{"formula": "PdPtNi₂V₂", "sg": "#25", "xc": "r2SCAN", "volume per atom [A^3/atom]": 12.8}
{"formula": "AuSrP", "sg": "#187", "xc": "PBEsol", "volume per atom [A^3/atom]": 22.5}
{"formula": "V4W", "sg": "R-3m", "xc": "LDA", "volume per atom [A^3/atom]": 13.2}
{"formula": "Ca4Zn", "sg": "I4/mmm", "xc": "PET-OMAD-S (machine-learned potential)", "volume per atom [A^3/atom]": 33.5}
{"formula": "rubidium hydrogen sulfide", "sg": "#63", "case": "pressure: 3 GPa, input cell: Cmcm", "xc": "r2SCAN", "volume per atom [A^3/atom]": 21.6}
{"formula": "CoNiVSi3", "sg": "I212121", "xc": "HSE06", "volume per atom [A^3/atom]": 12.8}
{"formula": "Pt₂Zr₃Hf", "sg": "#99", "xc": "AM05", "volume per atom [A^3/atom]": 19.2}
{"formula": "SnAuLa", "sg": "#186", "xc": "r2SCAN", "volume per atom [A^3/atom]": 26.4}
{"formula": "Al₄Co₆NbTa", "sg": "#139", "xc": "r2SCAN", "volume per atom [A^3/atom]": 12.1}
{"formula": "RuWVTa", "sg": "#99", "case": "ε_[110] = -4.5%, uniaxial", "xc": "MS0", "volume per atom [A^3/atom]": 14.7}
{"formula": "thallium(I) hexafluoroarsenate", "sg": "#148", "case": "biaxial ε∥ = +3%, (11-20) plane", "xc": "PET-OMat-S (machine-learned potential)", "volume per atom [A^3/atom]": 17.4}
{"formula": "GaNb₂Hf₂", "sg": "#139", "xc": "PBEsol", "volume per atom [A^3/atom]": 18.4}